Computed values

* amorphous-phase InGaZnO4, In atom (neighbours O at 2.10, 2.12, 2.15, 2.23 and 2.36 Å; nearest metal Ga at 3.05 Å; 2.17 Å from the defect) with the most spin in its sphere at an O vacancy (charge +1; the missing O was bonded to 3 In and 1 Ga; nearest metals In at 2.1 Å, In at 2.2 Å, In at 2.3 Å, Ga at 2.3 Å and Ga at 3.3 Å): r2SCAN meta-GGA (remark: not checked against measurements; a learned potential made the glass; it may ionize in a larger cell; this method's Ga and In couplings were 30 to 70% too small in two measured radicals; the isotropic part lacks core polarization; this form is never the stable one in HSE06) isotropic ¹¹⁵In HFCC 1810 MHz, ¹¹⁵In hyperfine coupling tensor principal component (smallest in magnitude) 1764 MHz, principal hyperfine parameter A_ii of ¹¹⁵In (second largest in magnitude) 1766 MHz, strongest principal hyperfine coupling to the indium-115 nucleus 1900 MHz
* α-cristobalite SiO2(101) with single silanols (one OH per surface Si) at 4.9 per nm², reaction O-SiMe2(NMe2)* + NH2 → O-SiMe(NMe2)(CH2)* + NH3 (hydrogen abstraction by a radical; following O-H* + SiMe2(NMe2)2 → O-SiMe2(NMe2)* + HNMe2; the grafted Si is bonded to one O of the surface), 1.63 nm² cell: transition-state theory on RPBE//r²SCAN+rVV10 (remark: not checked against measurements; depends on whether the radical takes a hydrogen bond) log10 of the rate in s⁻¹ per unoccupied site for gas-phase reactant at 1 Torr crossing the barrier at 100 °C 0.0, log10 of the rate in s⁻¹ per unoccupied site for gas-phase reactant at 1 Torr crossing the barrier at 200 °C 0.7, log10 of the rate in s⁻¹ per unoccupied site for gas-phase reactant at 1 Torr crossing the barrier at 300 °C 1.2, log10 of the rate in s⁻¹ per unoccupied site for gas-phase reactant at 1 Torr crossing the barrier at 400 °C 1.6